Computed values

At the GGA-PBEsol level, CrFe (Pmma) shows a computed band gap of 0.00 eV.
According to HSE06 hybrid DFT, AuBr2CsI (I4/mmm) has a computed band gap of 1.38 eV.
According to GGA-PBEsol, NbPtCu4 (F-43m) (+2.4% biaxial strain in the (001) plane) has a computed band gap of 0.00 eV.
According to HSE06 hybrid DFT, orthorhombic TiSn<sub>2</sub> intermetallic (Fddd) (in the unit cell of MoSn<sub>2</sub>) has a computed band gap of 0.00 eV.
According to r2SCAN+D3(BJ), PbMgZn2Te4 (P3m1) has a computed band gap of 1.32 eV.
According to r2SCAN meta-GGA, tetragonal magnesium gold indium sulfide (Mg<sub>2</sub>AuInS<sub>4</sub>) (I-42m) (+1% (001) biaxial strain) has a computed band gap of 1.58 eV.
At the DFT-LDA level, tetragonal Nb<sub>8</sub>Mn intermetallic (I4/mmm) shows a computed band gap of 0.00 eV.
At the r2SCAN meta-GGA level, tetragonal lanthanum vanadium aluminum oxide (La<sub>2</sub>VAlO<sub>6</sub>) (P4/mmm) shows a computed band gap of 0.00 eV.
According to rev-vdW-DF2, cubic tantalum niobium boride (TaNb<sub>3</sub>B<sub>4</sub>) (Pm-3m) has a computed band gap of 0.00 eV.
At the GGA-PBEsol level, RhAgPtNiAl4 (Pmmm) shows a computed band gap of 0.00 eV.
According to mBJ, trigonal cesium sodium manganese hydride (Cs<sub>2</sub>NaMnH<sub>6</sub>) (P-3m1) has a computed band gap of 2.00 eV.
At the DFT-LDA level, tetragonal cesium potassium copper carbide (CsKCu<sub>2</sub>C<sub>4</sub>) (P4/mmm) shows a computed band gap of 1.71 eV.
According to HSE06 hybrid DFT, tetragonal Mg<sub>2</sub>ZnSe<sub>2</sub>Te (I-4m2) has a computed band gap of 2.51 eV.
At the HSE06 hybrid DFT level, trigonal neptunium hydride (NpH<sub>3</sub>) (P-3m1) (+1.2% (0001) biaxial strain) shows a computed band gap of 0.00 eV.
According to HSE06 hybrid DFT, baddeleyite-type TiO<sub>2</sub> (+3% axial strain along [010] at fixed cross-section) has a computed band gap of 3.86 eV. As measured, unstrained TiO2 (anatase, I41/amd) has a band gap of 3.2 eV (bulk).
According to HSE06@PBE, cubic perovskite KZnF<sub>3</sub> (+2.4% (110) biaxial strain) has a computed band gap of 6.13 eV.
At the GGA-PBEsol level, monoclinic magnesium tin mercury selenide (MgSn<sub>2</sub>HgSe<sub>4</sub>) (P2/m) shows a computed band gap of 0.00 eV.
At the GW (G₀W₀@PBEsol) level, Hf2GeSiO8 (P-4m2) shows a computed band gap of 4.96 eV.
According to HSE06@PBE, CdI2-type MgI<sub>2</sub> has a computed band gap of 4.45 eV.
According to GGA-PBEsol, SbInF6 (R-3) (-2.25% biaxial strain in the (0001) plane) has a computed band gap of 2.99 eV.
At the MS0 level, C5H12N2S (P21/c) (at 1 GPa) shows a computed band gap of 4.43 eV.
According to N12-SX, trigonal InGeTe<sub>3</sub> (P-31m) (+1% biaxial (0001) strain at constant perpendicular cell length) has a computed band gap of 1.01 eV.
According to HSE06 hybrid DFT, tetragonal Sr<sub>2</sub>OTe (P4/nmm) (8 GPa) has a computed band gap of 2.50 eV.
According to r2SCAN+D4, C10H12P2O4 (P-1) has a computed band gap of 3.95 eV.